Simulation summary

With ωB97M-V//ωB97X-D3(BJ), we obtain for the gas-phase dissociative ionization e⁻ + BMe2(NSi2H6) → BMe(NSi2H6)⁺ + CH3 + 2 e⁻ (remark: not checked against measurements) a thermochemical threshold energy at 0 K of 9.73 eV. Calculations on the gas-phase reaction cyclo[C(CHCH3)CHCHCHCH] → cyclo[C(CCH2)CHCHCHCH] + H2 with rev-vdW-DF2//PBE0-D3(BJ) (remark: not checked against measurements) yield a reaction enthalpy at 298 K of 154.4 kJ/mol. With r2SCAN ΔSCF on r2SCAN+rVV10 geometries, we obtain for a C atom (in C9H17HfN2O3; bonded to H, O and 2 C; one of 2 alike) of the adsorbed product of the step O-Hf(C5H5)(NMe2)2* + O3 → O-Hf(NMe2)2(C5H5O3)* (earlier: HfCp(NMe2)3 binds at O-H and loses NMe2 as HNMe2) on monoclinic HfO2(-111) hydroxylated to 2.3 bridged and 2.3 terminal OH groups/nm² (surface coverage 0.76 nm⁻²) (remark: its lab check passed, but had no case like this; the product may have lower forms) a core-level C 1s binding energy (from the vacuum level of the adsorbate-free surface, calibrated to one measured line) of 291.42 eV. Calculations on an O atom (neighbours In at 2.07 Å (which has 5 O), In at 2.18 Å (4 O), In at 2.25 Å (5 O), In at 2.44 Å (6 O); 3.7 Å from the defect) at interstitial H (charge -1; as H on metal; nearest metals In at 1.7 Å, Zn at 3.2 Å, Ga at 3.4 Å, Ga at 3.7 Å and Zn at 3.8 Å) in amorphous InGaZnO4 of low density (4.75 g/cm³) with LAK on r2SCAN geometries (remark: such values missed their lab check; a learned potential made the glass; usually not the lowest form at this charge) yield a quadrupole coupling C_Q of ¹⁷O of -2.17 MHz and a field-gradient asymmetry η of 0.23. Calculations on an O vacancy with added N near the interface of amorphous Al2O3 on bixbyite In2O3(001) (4.7 Å into the bixbyite In2O3 from interface 1) with DFT-r2SCAN (remark: one site in one model; shallow levels aren't counted) yield a stable charge with the Fermi level at the VBM of bixbyite In2O3 of 2 e and a stable charge with the Fermi level at the CBM of bixbyite In2O3 of -1 e. Calculations on a Cl atom (bonded to Si of the surface; one of 2 alike) of reacted HfCl4 (split into Cl2Hf (on Si) and 2 × Cl (on Si)) on bare (100)-oriented silicon surface with asymmetric dimers in a primitive (2×2) pattern (surface coverage 0.85 nm⁻²) with HSE06 ΔSCF on r2SCAN+rVV10 geometries (remark: not checked against measurements; other products may be lower) yield a core-level Cl 2p3/2 binding-energy shift (relative to Cl bonded to Hf in gaseous HfCl4) of -2.30 eV. Calculations on gaseous OsS3⁻ (doublet, anion of: osmium trisulfide) with PBE0-D3(BJ)//ωB97X-D3(BJ) yield an electronic energy of the quartet relative to the doublet of 0.48 eV. With harmonic transition-state theory on RPBE//rev-vdW-DF2, we obtain for the reaction Al(C2H5)Cl2* → AlCl2* + C2H5* on Al-terminated γ-TiAl(110) (remark: only an estimate, as no saddle converged) a log10 of the forward rate constant in s⁻¹ (200 °C) of 7.2, a log10 of the forward rate constant in s⁻¹ (300 °C) of 8.0, a log10 of the forward rate constant in s⁻¹ (400 °C) of 8.6, a log10 of the backward rate constant in s⁻¹ (300 °C, per site at unit coverages) of 9.6 and a log10 of the reaction probability per collision from the gas (300 °C) of -1.5. With optB88-vdW//r2SCAN+rVV10, we obtain for MoOF4 adsorbed on AlN(0001) surface terminated by NH2 on three quarters of the top Al and by NH3 on the remaining quarter (1.00 nm² surface unit cell) (remark: not checked against measurements; includes a surface proton's move; the polar slab has an unscreened field) a molecular adsorption energy (negative if bound) of -1.03 eV. With r2SCAN + Boltzmann transport with electron-phonon scattering, we obtain for hcp Hf (P63/mmc) a phonon-limited resistivity at 295 K (along a) of 27.6 μΩ cm, a phonon-limited resistivity at 295 K (along c) of 26.1 μΩ cm, a phonon-limited resistivity at 295 K (from the conductivity's mean over directions) of 27.1 μΩ cm and an electron mean free path at 295 K, as ρλ over the phonon-limited resistivity of 5.21 nm. With rev-vdW-DF2, we obtain for a vacancy at a S site in free-standing monolayer puckered GeS (remark: not checked against measurements) a formation energy when neutral (from α-S) of 2.02 eV, a formation energy when neutral (Ge-rich) of 1.56 eV and a formation energy when neutral (S-rich) of 2.02 eV. With RPBE-D3//r2SCAN+rVV10, we obtain for Zr(NEtMe)4 adsorbed on hydroxylated anatase TiO2(001), with 4.7 terminal OH per nm² (associative (non-dissociative) adsorption at 0.39 nm⁻²) (remark: not checked against measurements; the gap nearly closes, so it's sensitive to the cell and method; the real surface's reconstruction is left out; at best metastable, as a reacted form is lower in r2SCAN+rVV10) an adsorption energy (negative if bound) of -1.10 eV. Calculations on gaseous Ru(SiH3)Cp with r2SCAN-D4//ωB97X-D3(BJ) yield an energy of the triplet relative to the singlet of 46.3 kJ/mol. Calculations on the (20-23) surface of Ru (P63/mmc) (unreconstructed, terrace ending in a close pair of planes, vicinal to (10-11), lowest-energy edge termination in PBEsol, whose least coordinated atom is Ru with 7 neighbours) with RPBE on rescaled PBEsol geometries (remark: not checked against measurements) yield a surface energy of 2.79 J/m2. With r2SCAN+rVV10, we obtain for a zinc interstitial defect in α-As2Te3 (#12) a distance from the Zn atom to its nearest neighbour, As (charge +2) of 2.44 Å and a distance from the Zn atom to its nearest neighbour, As (charge 0) of 2.43 Å. With RPBE//r2SCAN+rVV10, we obtain for the etch reaction Cu(s) + 2 HCl(g) + N2H4(g) → CuCl2(N2H4)(g) + H2(g) of solid Cu (Fm-3m) (remark: only r2SCAN+rVV10 has a lab check's verdict) an overall reaction energy per atom removed of 0.01 eV. With rev-vdW-DF2, we obtain for SiBr2Cl2 adsorbed on Si-terminated C54-TiSi2(111) a Cl-Si bond length within the adsorbate of 2.04 Å and a Si-Br bond length within the adsorbate of 2.21 Å. With transition-state theory on PBE0-D3(BJ), we obtain for the gas-phase reaction Al(iPr-amd)3 + H2O → Al(OH)(iPr-amd)2 + HiPr-amd (iPr-amd: N,N'-diisopropylacetamidinato) (remark: not checked against measurements; the barrier from the reactants' complex may be much higher) a log10 of the rate per molecule in s⁻¹ under 100 Pa of the co-reactant (200 °C) of -3.5, a log10 of the rate per molecule in s⁻¹ under 100 Pa of the co-reactant (300 °C) of -2.6 and a log10 of the rate per molecule in s⁻¹ under 100 Pa of the co-reactant (400 °C) of -1.9. With rev-vdW-DF2, we obtain for CH3Cl* on Si-terminated t-WSi2(112) (remark: this method missed its lab check on binding energies) a harmonic free energy of adsorption at 10 Pa (200 °C) of 0.66 eV, a harmonic free energy of adsorption at 10 Pa (300 °C) of 0.85 eV and a harmonic free energy of adsorption at 10 Pa (400 °C) of 1.05 eV. Calculations on a Ru atom (in a molecule with no bond to the surface; bonded to 10 C) of intact adsorbed (benzene)(1,3-cyclohexadiene)ruthenium on α-cristobalite SiO2(101) with 4.9 single silanols per nm² (coverage 0.61 per nm²) with r2SCAN ΔSCF on r2SCAN+rVV10 geometries (remark: its lab check passed, but had no case like this; its calibration, in a metal, may not carry over; less sure for a transition metal in a compound) yield a core-level Ru 3d5/2 binding energy (from the vacuum level of the adsorbate-free surface, calibrated to one measured line) of 285.51 eV. With transition-state theory on optB88-vdW//r2SCAN+rVV10, we obtain for the reaction Ru(tmm)(CO)3 → Ru(tmm)(CO)2* + CO (Ru(tmm)(CO)3 = tricarbonyl(trimethylenemethane)ruthenium) on amorphous Si2N2O (1.7 NH2/nm², 3.4 OH/nm², 3.4 NH/nm²) (A = 1.18 nm², P = 10 Pa) (remark: r2SCAN+rVV10 missed its lab check on sticking probabilities; its edge-sharing tetrahedra may be unusually reactive; one patch of a glass that a learned potential made; the slab has a lower form; with estimated vibrations) a log10 of the net rate per site in s⁻¹, ignoring competing reactions (150 °C) of -9.5, a log10 of the net rate per site in s⁻¹, ignoring competing reactions (250 °C) of -7.7, a log10 of the net rate per site in s⁻¹, ignoring competing reactions (350 °C) of -6.4 and a log10 of the net rate per site in s⁻¹, ignoring competing reactions (450 °C) of -5.5. Calculations on an O atom (of a hydroxyl; neighbours Zn at 1.94 Å (which has 3 O), Zn at 2.01 Å (4 O), Zn at 2.15 Å (4 O); H at 0.994 Å; 0.99 Å from the defect) at interstitial H (charge +1; as a hydroxyl; nearest metals Zn at 2.4 Å, Zn at 2.5 Å, Zn at 2.5 Å, Zn at 2.6 Å and Ga at 2.8 Å) in amorphous In-Ga-Zn oxide (In:Ga:Zn = 1:3:6) with HSE06 ΔSCF on r2SCAN geometries (remark: a learned potential made the glass; without the cell's charged background, about 0.2 eV higher per unit of positive charge) yield a core-level O 1s binding-energy shift (relative to its element's mean in the defect-free film) of 2.11 eV. Calculations on the gas-phase reaction TiCl3(NHMe) → TiCl3 + NHMe with PBE0-D3(BJ) yield a Ti-N distance to the leaving ligand in the reactant of 1.829 Å, a total Wiberg-Mayer bond order to the leaving ligand of 1.22, a relaxed force constant of the bond that breaks of 395 N/m, a Bader charge on the leaving ligand in the reactant of -0.35 e and an electronic dissociation energy to unrelaxed fragments of 342 kJ/mol. Calculations on Na(i) diffusion in cubic diamond (C) (path: the lowest for long-range travel, charge +1) with DFT-r2SCAN (remark: this method missed its lab check) yield a migration volume (positive if pressure raises the barrier) of 1.0 Å³, a slope of the migration barrier with tensile biaxial strain in the (001) plane of -51 meV/%, a slope of the migration barrier with tensile strain under uniaxial stress along [110] (minimum over orientations) of -184 meV/% and a slope of the migration barrier with tensile strain under uniaxial stress along [110] (maximum over orientations) of 133 meV/%. With r2SCAN+rVV10 + harmonic transition-state theory on rescaled rev-vdW-DF2 geometries and vibrations, we obtain for outward diffusion of N at the Mo(110) surface (1.8 N atoms/nm², from its most stable site 2.15 to 4.3 Å deep to that up to 2.15 Å deep) a log10 of the rate constant in s⁻¹ (200 °C) of -0.1, a log10 of the rate constant in s⁻¹ (300 °C) of 2.2 and a log10 of the rate constant in s⁻¹ (400 °C) of 3.8. With DD-PBE0 on HSE06 geometries, we obtain for a vacant silicon site in β-SiC (3C polytype, charge -1, spin 3/2, about Td symmetry, nucleus: Si with 4 C at 1.88 to 1.89 Å, 3.58 Å from the atom with the most spin, mean of 6 alike) (remark: the isotropic part lacks core polarization) an isotropic ²⁹Si hyperfine coupling a of 0.45 MHz and an axial ²⁹Si hyperfine coupling b (A∥ = a + 2b) of -0.12 MHz. With DFT (LDA), we obtain for 1L-NbOI2 (NbOI2-type) (ε_xx = ε_yy = +2%, geometry optimized from a polar structure) (remark: not checked against measurements) a valence band maximum relative to the vacuum above of -5.392 eV and a conduction band minimum relative to the vacuum above of -4.691 eV. Calculations on gaseous MoF2Cl2⁺ (doublet, cation of: dichlorodifluoromolybdenum) with ωB97X-D3(BJ) yield a Hirshfeld charge on the Mo atom of 1.05 e, a Hirshfeld charge on each F atom of -0.11 e, a Hirshfeld charge on each Cl atom of 0.08 e, a Hirshfeld spin population on the Mo atom of 0.73, a Hirshfeld spin population on each F atom of 0.03 and a Hirshfeld spin population on each Cl atom of 0.11. With r2SCAN+rVV10, we obtain for the reaction [C5H13O2Si]* + HfCl4 → Cl* + [C5H13O2Si]HfCl3* at a full inhibitor layer of trimethoxy(propyl)silane (bound by Si(nPr)(OMe)3 + H* → SiC5H13O2* + CH4O; 2.3 per nm²), less one molecule per cell, on hydroxylated monoclinic ZrO2(-111) facet bearing 4.5 bridging OH groups per square nanometer (1.33 nm² surface unit cell) a reacting Hf-O distance at the transition state of 2.78 Å, a reacting Cl-Zr distance at the transition state of 3.75 Å and a reacting Hf-Cl distance at the transition state of 2.43 Å. Calculations on trisilylamine adsorbed on bare NiAl(110) (associative (non-dissociative) adsorption at 1.08 nm⁻²) with r2SCAN+rVV10 (remark: this method missed its lab check; at best metastable, as a reacted form is lower in r2SCAN+rVV10) yield an adsorption energy (negative if bound) of -0.53 eV. Calculations on tetragonal Ni12P5 (r2SCAN-relaxed structure) with DFT-r2SCAN yield a ballistic conductance per area (across the (001) plane) of 0.567 ×10¹⁵ S/m², a ballistic conductance per area (across the (100) plane) of 0.426 ×10¹⁵ S/m², a ballistic conductance per area (across the (110) plane) of 0.405 ×10¹⁵ S/m², a ballistic conductance per area (across the (101) plane) of 0.557 ×10¹⁵ S/m² and a ballistic conductance per area (across the (111) plane) of 0.543 ×10¹⁵ S/m². With LC-ωPBE-D3(BJ)/SMD//B3LYP-D4, we obtain for the reaction of H3PO4 with the SiF2O(SiH2O)2 ring (a cluster representing strained SiO2) in water that breaks the Si–O bond of SiF2-O (3 extra explicit H2O, [etchant] = 1 M, associative pathway) (remark: this method missed its lab check; the change with temperature is unreliable) a log10 of the Eyring rate per bond in s⁻¹ (80 °C, 1 mol/L of etchant) of 4.3 and a log10 of the Eyring rate per bond in s⁻¹ (160 °C, 1 mol/L of etchant) of 4.0.